- V₂CoO₆ (C2/c, #15): r²SCAN+U elastic modulus c11 112 GPa, elastic modulus c12 51.4 GPa, elastic modulus c13 49.0 GPa, elastic modulus c22 91.1 GPa, elastic modulus c23 41.7 GPa, elastic modulus c33 119 GPa
- FeCH3PO3·H2O (P21): r²SCAN+rVV10 elastic modulus c11 84.1 GPa, elastic modulus c12 21.2 GPa, elastic modulus c13 7.3 GPa, elastic modulus c22 70.3 GPa, elastic modulus c23 7.1 GPa, elastic modulus c33 25.0 GPa
- InYRb₂I₆ (R3, #146): r²SCAN+rVV10 elastic modulus c11 23.8 GPa, elastic modulus c12 14.8 GPa, elastic modulus c13 12.0 GPa, elastic modulus c33 8.3 GPa, elastic modulus c44 3.4 GPa, elastic modulus c14 -1.9 GPa
- Hf₂ON₂ (P1, #1): r2SCAN meta-GGA elastic modulus c45 6.9 GPa, elastic modulus c46 -1.1 GPa, elastic modulus c56 -0.8 GPa